Al7P3As4 (R3m, rhombohedral), neutral phosphorus-site vacancy (site 1 of 3), 56-atom cell, from the pure elements; r2SCAN+rVV10 (remark: doubtful: it includes the strain energy of another functional's geometry); formation energy 4.5 eV